Calculated properties

gas-phase ion-pair formation e⁻ + As(NEtMe)2(OH) → As(NEtMe)(OH)⁻ + NEtMe⁺ (rearranged) + e⁻
functional: PBE0-D3(BJ)//ωB97X-D3(BJ)
remark: not checked against measurements
thermochemical threshold energy at 0 K: 6.92 eV

gas-phase dissociative electron attachment e⁻ + PH(NEtMe)2 → PH(NEtMe) + NEtMe⁻
functional: CCSD(T)//ωB97X-D3(BJ)
remark: not checked against measurements
thermochemical threshold energy at 0 K: 2.26 eV

gas-phase dissociative electron attachment e⁻ + Mo(CO)5(py) → Mo(CO)4(py)⁻ + CO, py: pyridine
functional: PBE0-D3(BJ)//ωB97X-D3(BJ)
remark: not checked against measurements
thermochemical threshold energy at 0 K: 0.38 eV

gas-phase dissociative ionization e⁻ + ScPhCl2 → ScCl2 + Ph⁺ + 2 e⁻
functional: CCSD(T)//ωB97X-D3(BJ)
remark: not checked against measurements
thermochemical threshold energy at 0 K: 12.13 eV

gas-phase dissociative electron attachment e⁻ + YH(NMe2)2 → Y(NMe2)2⁻ + H
functional: r²SCAN-D4//ωB97X-D3(BJ)
remark: not checked against measurements
thermochemical threshold energy at 0 K: 2.37 eV

the gas-phase dissociative ionization e⁻ + VH(NHMe)3 → VH(NHMe)2⁺ + NHMe + 2 e⁻
functional: PBE0-D3(BJ)//ωB97X-D3(BJ)
remark: not checked against measurements
thermochemical threshold energy at 0 K: 9.92 eV

gas-phase dissociative electron attachment e⁻ + Sn(OMe)4 → Sn(OMe)3 + OCH3⁻
functional: CCSD(T)//ωB97X-D3(BJ)
remark: not checked against measurements
thermochemical threshold energy at 0 K: 1.73 eV

the gas-phase dissociative electron attachment e⁻ + MoCl3(NCMe) → MoCl2(NCMe) + Cl⁻, NCMe: acetonitrile
functional: CCSD(T)//ωB97X-D3(BJ)
remark: not checked against measurements
thermochemical threshold energy at 0 K: -0.56 eV

gas-phase ion-pair formation e⁻ + MnCp(CO)(CNMe) → MnCp(CNMe)⁻ + CO⁺ + e⁻, CNMe: methyl isocyanide
functional: r²SCAN-D4//ωB97X-D3(BJ)
remark: not checked against measurements; a ground state's spin is unsure
thermochemical threshold energy at 0 K: 15.08 eV

gas-phase ion-pair formation e⁻ + Mg(EtCp)(OH) → Mg(EtCp)⁺ + OH⁻ + e⁻
functional: CCSD(T)//ωB97X-D3(BJ)
remark: not checked against measurements
thermochemical threshold energy at 0 K: 9.36 eV

gas-phase dissociative electron attachment e⁻ + VH(NHMe)3 → VH(NHMe)2 + NHMe⁻
functional: B2GP-PLYP-D3(BJ)//ωB97X-D3(BJ)
remark: not checked against measurements
thermochemical threshold energy at 0 K: 3.00 eV

gas-phase ion-pair formation e⁻ + PtCp2 → PtCp⁺ + Cp⁻ + e⁻
functional: PBE0-D3(BJ)//ωB97X-D3(BJ)
remark: not checked against measurements; a ground state's spin is unsure
thermochemical threshold energy at 0 K: 8.77 eV

gas-phase dissociative ionization e⁻ + VCl3(OSiMe3) → VCl3 + OSiMe3⁺ (rearranged) + 2 e⁻
functional: PBE0-D3(BJ)//ωB97X-D3(BJ)
remark: not checked against measurements
thermochemical threshold energy at 0 K: 9.96 eV

loss of H⁻ from SeH(NiPr2) on gas-phase electron attachment to leave neutral Se(NiPr2)
functional: ωB97M-V//ωB97X-D3(BJ)
remark: not checked against measurements
thermochemical threshold energy at 0 K: 1.83 eV

the gas-phase dissociative ionization e⁻ + LaCl3(CO) → LaCl2(CO) + Cl⁺ + 2 e⁻
functional: CCSD(T)//ωB97X-D3(BJ)
remark: not checked against measurements
thermochemical threshold energy at 0 K: 17.92 eV

gas-phase dissociative ionization e⁻ + RhCp(vtms)(CO) → RhCp(vtms) + CO⁺ + 2 e⁻, vtms: vinyltrimethylsilane
functional: r²SCAN-D4//ωB97X-D3(BJ)
remark: not checked against measurements
thermochemical threshold energy at 0 K: 15.85 eV

gas-phase dissociative electron attachment e⁻ + WO2(NEt2)2 → WO(NEt2)2 + O⁻
functional: ωB97M-V//ωB97X-D3(BJ)
remark: not checked against measurements
thermochemical threshold energy at 0 K: 5.60 eV

gas-phase ion-pair formation e⁻ + MoO(NMe2) → MoO⁻ + NMe2⁺ (rearranged) + e⁻
functional: B2GP-PLYP-D3(BJ)//ωB97X-D3(BJ)
remark: not checked against measurements; a ground state's spin is unsure
thermochemical threshold energy at 0 K: 8.45 eV

the gas-phase dissociative ionization e⁻ + CoCl2(SMe2) → CoCl2⁺ + Me2S + 2 e⁻
functional: CCSD(T)//ωB97X-D3(BJ)
remark: not checked against measurements
thermochemical threshold energy at 0 K: 11.62 eV

the gas-phase dissociative ionization e⁻ + Sc(NEtMe)2(OH) → Sc(NEtMe)(OH) + NEtMe⁺ (rearranged) + 2 e⁻
functional: r²SCAN-D4//ωB97X-D3(BJ)
remark: not checked against measurements
thermochemical threshold energy at 0 K: 8.83 eV

gas-phase dissociative electron attachment e⁻ + BMe2(NC4H8) → BMe2⁻ + NC4H8, ligand: pyrrolidino
functional: B2GP-PLYP-D3(BJ)//ωB97X-D3(BJ)
remark: not checked against measurements
thermochemical threshold energy at 0 K: 5.33 eV

the gas-phase dissociative ionization e⁻ + HfCp(OMe) → HfCp⁺ + OCH3 + 2 e⁻
functional: CCSD(T)//ωB97X-D3(BJ)
remark: not checked against measurements; a ground state's spin is unsure
thermochemical threshold energy at 0 K: 11.41 eV

gas-phase dissociative ionization e⁻ + Si(NMe2)2(OiPr) → Si(NMe2)(OiPr) + NMe2⁺ (rearranged) + 2 e⁻
functional: r²SCAN-D4//ωB97X-D3(BJ)
remark: not checked against measurements
thermochemical threshold energy at 0 K: 7.90 eV

ionizing electron–As(NCO)3 collision producing As(NCO)2 + NCO⁺ + 2e in the gas phase
functional: CCSD(T)//ωB97X-D3(BJ)
remark: not checked against measurements
thermochemical threshold energy at 0 K: 15.01 eV